First-principles data

We ran PBE+D3(BJ)+SOC on a 2D slab of InSe (indium monoselenide) (-0.75% biaxial strain in its plane) and found that its calculated band gap is 1.47 eV.
We ran LDA (VWN) on ZnSnO2 (P4mm) (remark: doubtful) and found that its direction-averaged hole mass m_h (harmonic mean) is 1.610 m0.
When Ga3N2As (P3m1) (+0.5% biaxial strain in the (0001) plane) is calculated with WC, the calculated band gap is 0.00 eV.
We ran SevenNet-l3i5+D3(BJ) (machine-learned potential) on Mg2SiCO6 (R32) and found that its cell volume per atom is 10.1 Å³ per atom.